DFT results

r²SCAN gives the TlInS2-II (11-20) surface (R-3m) (thickness t = 7.7 Å) an ionization potential of 5.7 eV.
r²SCAN+SOC gives the rock-salt TlBr (001) surface (thickness t = 16.9 Å) an ionization potential of 5.7 eV.
PBE gives a (001) film of KI (about 11 Å thick, with Rb for the outermost K) an ionization potential of 5.5 eV.
PBE+D3(BJ) gives the Sr2F3Cl (11-20) surface (R3m) (thickness t = 8.3 Å) an ionization potential of 6.4 eV.
r²SCAN gives the (100) surface of SnSi2Ge3 (I-4m2) (4.1 Å film, hydrogen-capped) an ionization potential of 4.8 eV.
HSE06@PBE gives an ultrathin sheet of WMoS2Se2 (Pm) (2 layers thick) (remark: doubtful) an ionization potential of 4.6 eV.
HSE06@PBE predicts that a (111)-cut slab of CaCl2 (thickness ≈ 8 Å, I substituted for the outermost Cl) has an ionization potential of 7.7 eV.
r²SCAN+D3(BJ) predicts that an ultrathin sheet of Ta2MoO8 (remark: doubtful) has an ionization potential of 9.2 eV.
RPBE predicts that the SiCO4 (110) surface (C2221) (thickness t = 9.0 Å) has an ionization potential of 8.4 eV.
r²SCAN+D3(BJ) gives an ultrathin sheet of In3GaSe4 (Pm) (2 layers thick) (remark: doubtful) an ionization potential of 5.8 eV.
PBEsol gives an ultrathin sheet of Zr3S4Se2 an ionization potential of 5.9 eV.
PBE+D3 predicts that the InGaP2 (11-20) surface (P3m1) (thickness t = 6.0 Å) has an ionization potential of 5.5 eV.